Calculated properties

trigonal Mg<sub>6</sub>Ir<sub>2</sub>Pt (P-3m1), iridium-193 Mössbauer spectra by DFT-r2SCAN => Ir quadrupole splitting -0.53 mm/s, principal component of the electric field gradient at the iridium site -3.45 ×10²¹ V/m², Ir-site field-gradient asymmetry parameter 0.00